DFT results

compound & case & method & remark & result \\
\hline
short-circuited Ru(0001)/Hf0.5Zr0.5O2(111)/Ru(0001) capacitor with a polar Pca2_1 film & 6 cation planes thick, ordered alloy, hcp Ru strained to fit the film, abrupt single-domain model, polarization counted from cubic fluorite, with Ta in place of all the outermost cations and 1/2 O added for each outermost cation at its top interface, at the top electrode & LDA on r2SCAN+rVV10 geometries & the same calculation in r2SCAN+rVV10 missed its lab check; includes any change in the interface's bonding & change in the electron barrier on polarization switching (pointing away from the electrode minus toward it) -0.08 eV \\
wurtzite-phase AlN (0001) layer between two grounded B-terminated ZrB2 (0001) contacts & idealized single-domain stack with sharp interfaces, film of 8 cation planes, its in-plane lattice imposed on ZrB2 (AlB2 prototype) & LDA on r2SCAN+rVV10 geometries & the same calculation in r2SCAN+rVV10 missed its lab check; includes any change in the interface's bonding & change in the electron barrier on polarization switching (pointing away from the electrode minus toward it) -1.29 eV \\
shorted SrRuO3(001)/BaTiO3(001)/SrRuO3(001) MFM stack (tetragonal P4mm ferroelectric, SrO electrode termination) & thickness 25 cation planes, terminated by TiO2, SrRuO3 in the cubic perovskite structure strained to match the ferroelectric, abrupt junctions, single-domain state & LDA on r2SCAN+rVV10 geometries & the same calculation in r2SCAN+rVV10 missed its lab check; a band edge is near the Fermi level in r2SCAN+rVV10, so carriers may spill into the film; includes any change in the interface's bonding & change in the electron barrier on polarization switching (pointing away from the electrode minus toward it) 0.80 eV \\
short-circuited RhAl(001)/wz-Al0.67Sc0.33N(0001)/RhAl(001) heterostructure with each electrode terminated by its Rh plane & single-domain ordered alloy film of 8 cation planes, less abundant cation in zigzag chains, atomically sharp contacts to CsCl-type RhAl strained to the film & LDA on r2SCAN+rVV10 geometries & the same calculation in r2SCAN+rVV10 missed its lab check; the electrode is strained by up to 5.3%; includes any change in the interface's bonding & change in the electron barrier on polarization switching (pointing away from the electrode minus toward it) 0.85 eV \\
w-AlN(0001) parallel-plate capacitor (CoSi2(110) plates, shorted, V = 0) & t = 8 cation planes, CoSi2 (C1, fluorite) strained to film, abrupt, single-domain & RPBE on r2SCAN+rVV10 geometries & the same calculation in r2SCAN+rVV10 missed its lab check; includes any change in the interface's bonding & change in the electron barrier on polarization switching (pointing away from the electrode minus toward it) -1.06 eV \\
a shorted capacitor of tetragonal (P4mm) PbTiO3 (001) between RuO2-ended SrRuO3(001) electrodes & 13 cation planes thick, ending in PbO, cubic perovskite SrRuO3 strained to fit the film, abrupt single-domain model & spin-polarized r2SCAN+rVV10 on geometries relaxed without spin & the same calculation in r2SCAN+rVV10 missed its lab check; a band edge is near the Fermi level in r2SCAN+rVV10, so carriers may spill into the film; includes any change in the interface's bonding & change in the electron barrier on polarization switching (pointing away from the electrode minus toward it) 0.98 eV \\
a shorted capacitor of tetragonal (P4mm) PbTiO3 (001) between Ag(001) electrodes & 17 cation planes thick, ending in TiO2, fcc Ag strained to fit the film, abrupt single-domain model & spin-polarized r2SCAN+rVV10 on geometries relaxed without spin & the same calculation in r2SCAN+rVV10 missed its lab check; the electrode is strained by up to 5.0%; carriers spilled into the film in r2SCAN+rVV10, so barriers and fields reflect a pinned band edge, not the interface; includes any change in the interface's bonding & change in the electron barrier on polarization switching (pointing away from the electrode minus toward it) 1.16 eV \\
short-circuited Mo(110)/Hf0.5Zr0.5O2(001)/Mo(110) capacitor with a polar Pca2_1 film & film: 10 cation layers, ordered alloy, single domain, electrodes: BCC Mo strained to film, interfaces: abrupt, polarization reference: cubic fluorite & r2SCAN+rVV10 & this method missed its lab check; includes any change in the interface's bonding & change in the electron barrier on polarization switching (pointing away from the electrode minus toward it) 0.19 eV; change in the electron barrier on polarization switching (pointing away from the electrode minus toward it, scaled to a thick film) 0.20 eV; effective screening length 0.016 Å \\
wurtzite Al0.75Sc0.25N(0001) sandwiched between short-circuited Hf(0001) electrodes & t = 8 cation layers, cation-ordered alloy (minority species in zigzag chains), Hf (hcp) strained to lattice-match the film, monodomain state & r2SCAN+rVV10 & this method missed its lab check; an interface reacted; includes any change in the interface's bonding & change in the electron barrier on polarization switching (pointing away from the electrode minus toward it) -0.80 eV; change in the electron barrier on polarization switching (pointing away from the electrode minus toward it, scaled to a thick film) -0.77 eV; effective screening length -0.029 Å \\
a shorted capacitor of wurtzite AlN (0001) between Ag(111) electrodes & 8 cation planes thick, fcc Ag strained to fit the film, abrupt single-domain model & RPBE on r2SCAN+rVV10 geometries & the same calculation in r2SCAN+rVV10 missed its lab check; the electrode is strained by up to 5.3%; an electrode reconstructed; includes any change in the interface's bonding & change in the electron barrier on polarization switching (pointing away from the electrode minus toward it) 1.19 eV \\
wurtzite Al0.67Sc0.33N(0001) film sandwiched between two Al(111) electrodes under short-circuit boundary conditions & 8 cation planes thick, ordered alloy with zigzag chains of the rarer cation, fcc Al strained to fit the film, abrupt single-domain model, with 1/3 N added for each outermost cation at its top interface, at the bottom electrode & r2SCAN+rVV10 & this method missed its lab check; an electrode reconstructed; includes any change in the interface's bonding & change in the electron barrier on polarization switching (pointing away from the electrode minus toward it) -0.29 eV; change in the electron barrier on polarization switching (pointing away from the electrode minus toward it, scaled to a thick film) -0.29 eV; effective screening length -0.012 Å \\
short-circuited TiN(111)/wz-Al0.67Sc0.33N(0001)/TiN(111) heterostructure with each electrode terminated by its Ti plane & single-domain film of 8 cation layers, zigzag-chain ordering of the minority cation, abrupt interfaces, rocksalt TiN coherently strained to the film & LDA on r2SCAN+rVV10 geometries & the same calculation in r2SCAN+rVV10 missed its lab check; the electrode is strained by up to 5.6%; includes any change in the interface's bonding & change in the electron barrier on polarization switching (pointing away from the electrode minus toward it) -0.92 eV \\
a shorted capacitor of wurtzite Al0.67Sc0.33N (0001) between Pt(111) electrodes & 8 cation planes thick, ordered alloy with zigzag chains of the rarer cation, fcc Pt strained to fit the film, abrupt single-domain model, with Al in place of all the outermost cations at its top interface, at the top electrode & PBEsol on r2SCAN+rVV10 geometries & the same calculation in r2SCAN+rVV10 missed its lab check; includes any change in the interface's bonding & change in the electron barrier on polarization switching (pointing away from the electrode minus toward it) 0.05 eV \\
shorted KNbO3-based FeCAP (P4mm phase, (001) orientation) with Ag(001) electrodes & 17 cation planes thick, ending in KO, fcc Ag strained to fit the film, abrupt single-domain model & PBEsol with a finer k-mesh on r2SCAN+rVV10 geometries & the same calculation in r2SCAN+rVV10 missed its lab check; sensitive to the k-mesh; carriers spilled into the film in r2SCAN+rVV10, so barriers and fields reflect a pinned band edge, not the interface; includes any change in the interface's bonding & change in the electron barrier on polarization switching (pointing away from the electrode minus toward it) 0.71 eV \\
short-circuited NbN(111)/wz-GaN(0001)/NbN(111) heterostructure with each electrode terminated by its Nb plane & film with 8 cation planes, rocksalt NbN coherently strained to it, no domain walls & LDA on r2SCAN+rVV10 geometries & the same calculation in r2SCAN+rVV10 missed its lab check; an interface reacted; a band edge is near the Fermi level in r2SCAN+rVV10, so carriers may spill into the film; includes any change in the interface's bonding & change in the electron barrier on polarization switching (pointing away from the electrode minus toward it) 0.55 eV \\
shorted metal-ferroelectric-metal structure of Pca2_1 Hf0.5Zr0.5O2(001) with Ti-terminated TiN(111) as top and bottom electrodes & 8 cation planes thick, ordered alloy, rock-salt TiN strained to fit the film, abrupt single-domain model, polarization counted from cubic fluorite, with 1 O removed for each outermost cation at its top interface, at the top electrode & PBEsol on r2SCAN+rVV10 geometries & the same calculation in r2SCAN+rVV10 missed its lab check; a band edge is near the Fermi level in r2SCAN+rVV10, so carriers may spill into the film; includes any change in the interface's bonding & change in the electron barrier on polarization switching (pointing away from the electrode minus toward it) 0.72 eV \\
shorted metal-ferroelectric-metal structure of Pca2_1 Hf0.5Zr0.5O2(001) with N-terminated MoN(0001) as top and bottom electrodes & 8-cation-plane slab with ordered cations, MoN in the NiAs structure epitaxially strained to the slab, atomically abrupt contacts, no domain walls, zero of polarization at cubic fluorite & LDA on r2SCAN+rVV10 geometries & the same calculation in r2SCAN+rVV10 missed its lab check; the electrode is strained by up to 8.1%; an electrode reconstructed; includes any change in the interface's bonding & change in the electron barrier on polarization switching (pointing away from the electrode minus toward it) -0.33 eV \\
short-circuited TiN(111)/wz-AlN(0001)/TiN(111) heterostructure with each electrode terminated by its Ti plane & monodomain ferroelectric 16 cation layers thick, rocksalt-structured TiN strained to be commensurate with it, sharp interfaces & LDA on r2SCAN+rVV10 geometries & the same calculation in r2SCAN+rVV10 missed its lab check; sensitive to spin; includes any change in the interface's bonding & change in the electron barrier on polarization switching (pointing away from the electrode minus toward it) -0.26 eV \\
wurtzite ZnO(0001) film sandwiched between two Rh(111) electrodes under short-circuit boundary conditions & monodomain ferroelectric 8 cation layers thick, fcc Rh constrained to its in-plane lattice, abrupt interfaces & r2SCAN+rVV10 & this method missed its lab check; carriers spilled into the film in r2SCAN+rVV10, so barriers and fields reflect a pinned band edge, not the interface; includes any change in the interface's bonding & change in the electron barrier on polarization switching (pointing away from the electrode minus toward it) -0.70 eV; change in the electron barrier on polarization switching (pointing away from the electrode minus toward it, scaled to a thick film) -0.67 eV; effective screening length -0.035 Å \\
a shorted capacitor of wurtzite Al0.67Sc0.33N (0001) between Mo(110) electrodes & 8 cation planes thick, ordered alloy with zigzag chains of the rarer cation, bcc Mo strained to fit the film, abrupt single-domain model & LDA on r2SCAN+rVV10 geometries & the same calculation in r2SCAN+rVV10 missed its lab check; includes any change in the interface's bonding & change in the electron barrier on polarization switching (pointing away from the electrode minus toward it) -0.32 eV \\
a shorted capacitor of polar (Pca21) Hf0.5Zr0.5O2 (001) between W(110) electrodes & 8 cation planes thick, ordered alloy, bcc W strained to fit the film, abrupt single-domain model, polarization counted from cubic fluorite, with Y in place of all the outermost cations and 1/2 O removed for each outermost cation at its top interface, at the bottom electrode & PBEsol with a finer k-mesh on r2SCAN+rVV10 geometries & the same calculation in r2SCAN+rVV10 missed its lab check; includes any change in the interface's bonding & change in the electron barrier on polarization switching (pointing away from the electrode minus toward it) -0.45 eV \\
a shorted capacitor of wurtzite GaN (0001) between Zr-ended ZrN(111) electrodes & 8 cation planes thick, rock-salt ZrN strained to fit the film, abrupt single-domain model & LDA on r2SCAN+rVV10 geometries & the same calculation in r2SCAN+rVV10 missed its lab check; carriers spilled into the film in r2SCAN+rVV10, so barriers and fields reflect a pinned band edge, not the interface; includes any change in the interface's bonding & change in the electron barrier on polarization switching (pointing away from the electrode minus toward it) -1.49 eV \\
shorted BaTiO3-based FeCAP (P4mm phase, (001) orientation) with Al(001) electrodes & 17 cation planes thick, ending in TiO2, fcc Al strained to fit the film, abrupt single-domain model & RPBE on r2SCAN+rVV10 geometries & the same calculation in r2SCAN+rVV10 missed its lab check; carriers spilled into the film in r2SCAN+rVV10, so barriers and fields reflect a pinned band edge, not the interface; includes any change in the interface's bonding & change in the electron barrier on polarization switching (pointing away from the electrode minus toward it) -0.01 eV \\
shorted BaTiO3-based FeCAP (P4mm phase, (001) orientation) with Ir(001) electrodes & 16 cation planes thick, ending in TiO2 below and BaO above, fcc Ir strained to fit the film, abrupt single-domain model, at the bottom electrode & PBEsol with a finer k-mesh on r2SCAN+rVV10 geometries & the same calculation in r2SCAN+rVV10 missed its lab check; carriers spilled into the film in r2SCAN+rVV10, so barriers and fields reflect a pinned band edge, not the interface; includes any change in the interface's bonding & change in the electron barrier on polarization switching (pointing away from the electrode minus toward it) 0.51 eV \\